Within HSE06, the C_As-Vac_As associate in cubic BAs (remark: C_As–v_As(0) can rearrange into a lower defect; at or just beyond a band edge in HSE06) is found to have a donor level (+/0) above Ev of -0.06 eV and a donor level (+/0) below Ec of 1.88 eV.
Within HSE06, the H_i defect in monoclinic Ca5(BO3)3F (Cm, monoclinic) is found to have a transition level (+/-) above Ev of 3.57 eV and a transition level (+/-) below Ec of 2.47 eV.
The Cl_O defect in cubic ordered Mg0.25Cd0.75O (P-43m, cubic) was studied in HSE06, where its donor level (+/0) above Ev equals 1.80 eV and its donor level (+/0) below Ec equals 0.03 eV.
Within HSE06, the Sr_Hf-Sr_Hf associate in monoclinic HfO2 (P2_1/c, monoclinic) (remark: the host may rearrange around Sr_Hf–Sr_Hf(-2)) is found to have a transition level (2-/4-) above Ev of 2.18 eV and a transition level (2-/4-) below Ec of 3.51 eV.